Simulation summary

Crystal & Symmetry & Functional & DOS within ~0.2 eV of E$_F$ [states/eV per atom] & avg. Fermi velocity v$_F$ [10⁵ m/s] \\
\hline
MgYZn$_2$ & Fm$\bar{3}$m, cubic & HISS & 0.310 & 8.699 \\